We ran GGA-PBEsol on Sn on Ge's site in zinc-blende GeSi (F-43m) (ordered model, neutral) and found that its tin–silicon distance for the 4 closest silicon neighbors is 2.53 Å and its stretching force constant between tin and each of its 4 nearest silicon atoms is 7.6 eV/Å².